First-principles data

formula & space group & case & method & remark & result \\
\hline
zinc-blende GaSb & F-43m & Si on Sb's site next to a vacancy of Sb, charge +2, atom: Sb with 4 Ga at 2.60 to 2.69 Å, 4.4 Å from the defect & HSE06 ΔSCF on r2SCAN geometries & such values missed their lab check, which had only other elements; one k-point can split like atoms by about 0.3 eV & change in antimony 3d binding energy from its perfect-crystal value 0.50 eV \\
Ge-I & - & complex of an Al substitutional and a Sb substitutional, at the measured lattice, charge 0, atom: Sb with 3 Ge at 2.61 Å and 1 Al at 2.63 Å, part of the defect & HSE06 ΔSCF on r2SCAN geometries & such values missed their lab check, which had only other elements; one k-point can split like atoms by about 0.3 eV & Sb 3d BE shift referenced to the antimony-on-germanium defect with charge +1 -0.48 eV \\